{"formula": "SbInSe₃", "sg": "R3c", "xc": "r²SCAN", "elastic tensor component C44 [GPa]": 4.04}
{"formula": "GaAl₄P₅", "sg": "I-4", "xc": "PET-MAD-S 1.6 (machine-learned potential)", "elastic tensor component C44 [GPa]": 62.66, "Voigt-Reuss-Hill Poisson ratio ν_VRH": 0.250, "empirically predicted hardness HV [GPa]": 7.232, "longitudinal wave velocity of the polycrystalline aggregate [km s⁻¹]": 7.298, "transverse acoustic velocity vT in polycrystalline form [km s⁻¹]": 4.214, "Debye temperature (elastic) [K]": 509.1}